First-principles data

YAg2ScO4 in P21/m
functional: DFT (r2SCAN)
formation energy: -2.47 eV per atom

Fe4ScSi2 in #58, no spin
functional: DFT (r2SCAN)
formation energy: -0.13 eV per atom

MnO5RhZr in #160
functional: r2SCAN+U
formation energy: -2.13 eV per atom

BiAl2O5 in P21/m
functional: r2SCAN+rVV10
formation energy: -2.49 eV per atom

LaO5SiSm in #14
functional: DFT (r2SCAN)
formation energy: -3.61 eV per atom

AlMgSb in #129
functional: r2SCAN+rVV10
formation energy: -0.02 eV per atom

GeS5Sc2 in #14
functional: r2SCAN+rVV10
formation energy: -1.49 eV per atom

CdCu2GeSeTe3 in #8
functional: HSE06+D3
formation energy: -0.25 eV per atom

Cu2PtRuO5 in P-1
functional: DFT (r2SCAN)
formation energy: -0.82 eV per atom

Hf3O5 in #14
functional: DFT (r2SCAN)
formation energy: -3.44 eV per atom

Al3Be6Ca2MgP9 in #173
functional: DFT (r2SCAN)
formation energy: -0.65 eV per atom

NiAu2As2 in P21/c
functional: r2SCAN+rVV10
formation energy: -0.10 eV per atom